Simulation summary

At the r²SCAN level, LiPt (space group Pm-3m) shows a net spin moment of 0.0 μB/atom.

According to r²SCAN, TlLaSe4 (space group P4/n) has a calculated smallest valence-to-conduction band separation at the same k-point of 1.67 eV.

At the r2SCAN+rVV10 level, Na2S (sodium monosulfide) (space group P63/mmc) shows a calculated Kane parameter Ep for the transition across the lowest direct bandgap of 2.26 eV.

At the LDA level, ZnAl2 (space group Pnma) (compare: mixture) shows a LDA equilibrium volume of 15.17 A^3/atom and a LDA-calculated formation enthalpy ΔHf at 0 K of 0.028 eV atom⁻¹.

At the HSE06+D3 level, In2GaAsSe3 (space group P3m1) shows a formation energy of -0.6 eV atom⁻¹.

According to r²SCAN, Ca5Ti2As6 (space group Pbam) has an electronic contribution to the dielectric constant of 9.48, a wavenumber of the lowest optical phonon at the Γ point of 49 1/cm and a maximum phonon frequency ω_max at Γ (with NAC) of 348 1/cm.

According to r2SCAN, harmonic, MgPd2Cu (space group Fm-3m) (element: Cu) has a r2SCAN-calculated lowest optical vibrational frequency at Γ (minus sign for imaginary modes) of 144 1/cm, an ω_max(Γ) (r2SCAN, no LO-TO splitting) of 287 1/cm, a r2SCAN minimum phonon frequency ω_min over cell-doubling modes (< 0 if imaginary) of 60 1/cm, a r2SCAN imaginary soft-mode frequency (most negative value, 0 if none) of 0 1/cm, a highest phonon frequency calculated with r2SCAN of 294 1/cm and a mean vibrational frequency from the r²SCAN functional of 169 1/cm.

According to r²SCAN, NdB6 (space group Pm-3m) (remark: 4f moments left out) has a net spin moment of 0.0 μB/atom.

At the r2SCAN+rVV10 level, SrS4O13 (space group P1) shows a formation energy of -1.6 eV atom⁻¹.

According to r²SCAN, Na2ZnSiSe4 (space group I-42m) has an energy relative to the most stable decomposition products of 38 meV per atom.

At the r2SCAN, quasi-harmonic to first order level, HfMoAl (space group Cmcm) shows an average linear CTE at 300 K (r2SCAN) of 6.8 ppm/°C, a linear thermal expansivity α averaged from 300 K to 1000 K using the r2SCAN meta-GGA of 7.2 ppm/°C, a r2SCAN-calculated mean Grüneisen constant at 300 K of 1.46 and a thermal pressure coefficient αK_T at 300 K calculated with r²SCAN of 3.22 MPa/K.

At the r2SCAN+rVV10 level, SrIBr (strontium bromoiodide) (space group Pnma) shows a pressure coefficient of the mean refractive index of 18.80 10⁻³ per GPa, a maximum stress-optic coefficient of 8.7 per TPa, a highest AO figure of merit for longitudinal acoustic waves of 13.76 10⁻¹⁵ s³/kg and a max. Brillouin FOM (n⁷p²/ρv) of 244.2 10⁻⁹ m² s/kg.

According to r2SCAN+rVV10, Li2MoO3S (space group Pmn21) has a D_calc of 2.80 g/cm³, an energy relative to the most stable decomposition products of 122 meV per atom and an atomization energy per atom of 4.90 eV atom⁻¹.

At the r2SCAN with independent particles and HSE06's gap level, Ta3N5 (space group Cmcm) shows an independent-particle electronic dielectric constant of 8.53, a spread of the absorption onset energy E_onset between polarisations of 0.68 eV, a theoretical maximum solar cell efficiency for a film 500 nm thick of 11.5 % and a linear absorption coefficient at a wavelength of 589 nm of 0.00 per μm.

At the DD-r2SCANH with spin-orbit coupling level, dolomite-type SrSn(BO3)2 (space group R-3) shows a calculated energy gap of 7.8 eV.

According to r2SCAN, from the optical spectrum, CaNbPt (space group F-43m) has a Drude plasma energy ħω_p of 2.40 eV.

According to r2SCAN+rVV10, KBa2SnS4Cl (space group I4/mcm) has a net spin moment of 0.0 μB/atom.

At the r²SCAN level, NbO(PO4) (niobium oxide phosphate) (space group Imm2) shows a formation energy of -2.7 eV atom⁻¹.

According to r²SCAN, Ag3AuS2 (space group I4132) (remark: without LO-TO splitting) has a maximum zone-center phonon frequency (no LO-TO splitting) of 306 1/cm.

At the r²SCAN level, KSrNb2O6 (space group P4/mmm) shows a formation energy of -3.0 eV atom⁻¹.

At the PBEsol, harmonic level, RbLa2CuTeSe3 (space group Cmcm) (element: Rb) shows a one-dimensional root mean square displacement of rubidium atoms at 298 K (PBEsol) of 0.155 angstrom.

According to r2SCAN+rVV10, Ba2ZrSe4 (space group I4/mmm) has a volume per atom of 31 A^3/atom.

According to r²SCAN, BaPd2Sn2 (space group P4/nmm) has a volume per atom of 25 A^3/atom.

According to r2SCAN+rVV10, RaIF (space group P4/nmm) has a D_calc of 6.75 g/cm³, an energy relative to the most stable decomposition products of -75 meV per atom and an atomization energy per atom of 4.51 eV atom⁻¹.